Computed values

- Nb<sub>3</sub>MoO<sub>8</sub> (space group Cmmm, orthorhombic): WC density of states within about 0.4 eV of the Fermi level 0.426 states/eV per atom, spin polarisation near the Fermi level -7.77 %, largest spin moment on one atom 1.503 μB
- Na6MnCl8 (space group Fm-3m): PBE+U net moment 0.33 μB per atom
- Fe<sub>5</sub>CoB<sub>6</sub> (space group Amm2, orthorhombic): PET-OMat-S (machine-learned potential) shear modulus (Hill average) 146.8 GPa, Young's modulus (Hill average) 369.8 GPa
- Ga<sub>3</sub>AlP<sub>3</sub>As (space group Amm2, orthorhombic), under uniaxial strain of +2.4% in the [100] direction: PBE longest distance from P to its first shell of neighbours 2.430 Å, mean transverse strain -0.530 %
- KGaSe<sub>2</sub> (space group I-42d, tetragonal), +2.4% (001) biaxial strain, out-of-plane dimension fixed: HSE06@PBE calculated smallest direct gap 2.400 eV
- Ba<sub>2</sub>CrMnO<sub>6</sub> (space group P-3m1, trigonal), (0001)-plane biaxial strain: +2%: PBE volume 14.4 Å³ per atom
- La<sub>2</sub>GaScO<sub>6</sub> (space group P4/mmm, tetragonal), at 10 GPa: MACE-MPA-0 (machine-learned potential) volume 12.1 Å³ per atom
- Li<sub>2</sub>TaNbN<sub>4</sub> (space group C2/m, monoclinic): HSE06@PBE calculated smallest direct gap 2.154 eV
- antiperovskite Gd<sub>3</sub>AlC, +1% (001) biaxial strain, out-of-plane dimension fixed: PBE mean distance to the nearest neighbour 2.687 Å, shortest distance from C to its first shell of neighbours 2.469 Å, longest distance from C to its first shell of neighbours 2.494 Å
- HfZr<sub>2</sub>TiO<sub>8</sub> (space group P-42m, tetragonal): PBEsol (remark: doubtful) hole mass (harmonic mean over directions) 2.268 m_e
- MgSnO<sub>2</sub> (space group P4mm, tetragonal): HSE06@PBE calculated band gap 2.43 eV
- LaLuAl<sub>2</sub>O<sub>6</sub> (space group P4/mmm, tetragonal), at 10 GPa: PBEsol (remark: doubtful) hole mass (harmonic mean over directions) 0.845 m_e
- Sc<sub>4</sub>In<sub>3</sub>N<sub>7</sub> (space group R3m, rhombohedral): PBE lattice constant a 3.265 Å, lattice constant c 55.40 Å, density 6.064 g/cm³, mean distance to the nearest neighbour 2.287 Å
- TiSiO<sub>4</sub> (titanium orthosilicate) (space group P-42<sub>1</sub>m, tetragonal): mBJ (remark: doubtful) mean electron mass 2.80 electron masses
- CdI2-type magnesium iodide: vdW-DF2 hole mass (harmonic mean over directions) 0.613 m_e
- Ag<sub>3</sub>Sb (space group P-6m2, hexagonal), +2% (0001) biaxial strain, out-of-plane dimension fixed: PBEsol energy relative to the unstrained cell 8.273 meV/atom, mean in-plane stress, positive in tension 3.465 GPa